DFT results

Formula	Symmetry	System	Method	Remark	Transition level above valence band (+1/0) [eV]	Transition level below conduction band (+1/0) [eV]
La2Zr2O7 (lanthanum zirconium oxide)	C2/m, monoclinic	F_O center, Wyckoff site 2c, atomic coordinates 0, 0, 0.5	r²SCAN with HSE06 band edges	further charges may be stable	4.90	0.74